Calculated properties

Calculations on ZrTiSe2Te2 (space group P2/m) (-2.4% equibiaxial strain in (001)) with PBE+D3(BJ) yield a unit-cell edge length a of 6.115 angstrom, a lattice constant b of 3.587 angstrom, a lattice constant c of 6.487 angstrom, a calculated density of 6.446 g/cm3, a mean NN distance of 2.652 angstrom and a minimum first-shell distance around Se of 2.591 angstrom.
Calculations on Cd2SnS3 (space group P-3m1) with DFT-PBEsol yield an arithmetic mean of the Voigt and Reuss shear moduli of 30.90 GPa, a Hill Young's modulus EH of 81.59 GPa, a second-order elastic constant C11 of 116.3 GPa, a second-order elastic constant C12 of 55.48 GPa, a second-order elastic constant C13 of 57.56 GPa and a second-order elastic constant C33 of 107.0 GPa.